With optB88-vdW//rev-vdW-DF2, we obtain for the reaction Pt(CH3)2(CO)2* + H* → Pt(CH3)(CO)2* + CH4* on Si-terminated PtSi(011) (axes b < a < c) precovered with 2.5 H per nm² (1.58 nm² cell) (remark: the same calculation in rev-vdW-DF2 missed its lab check on clean surfaces' barriers; it may split as it lands) an E_a relative to separately adsorbed reactants of 1.23 eV.